DFT results

| Compound | Space group | Case | Method | Remark | Result | measured |
|---|---|---|---|---|---|---|
| KHgSbS<sub>3</sub> | C2/c | - | r2SCAN+rVV10 | - | heat of formation -0.66 eV/atom | - |
| indium oxyfluoride | Fddd | (110) face, same facet, different termination | DFT (r2SCAN) | may be polar | γ<sub>surf</sub> 1.27 J/m² | - |
| LiRu<sub>2</sub>Al<sub>3</sub> | P4/mmm | - | r2SCAN+rVV10 | - | density ρ 5.86 g/cm^3; cohesive energy (E<sub>coh</sub>) 4.94 eV/atom; density of states at the Fermi level 0.24 per eV per atom | - |
| perovskite barium zirconium sulfide | Pnma | (100) face | r2SCAN+rVV10 | - | γ<sub>surf</sub> 0.73 J/m² | - |
| CsCdBr3 | P63/mmc | (10-10) surface | r2SCAN+rVV10 | - | VBM depth below vacuum (semi-local functional) 6.03 eV; electron affinity (semilocal DFT) 2.46 eV | - |
| LaMg<sub>2</sub>PdSi | I4/mmm | (001) face | DFT (r2SCAN) | - | work function Φ 2.49 eV | - |
| Y2GeI2 | R-3m | (0001) surface | optB86b-vdW | - | IP 4.67 eV | - |
| monazite-type strontium chromate | - | - | r2SCAN+rVV10 | - | density ρ 4.01 g/cm^3; energy relative to competing phases -165 meV atom⁻¹; cohesive energy (E<sub>coh</sub>) 5.44 eV/atom | density = 3.895 g/cm³ (monoclinic, 288 K) |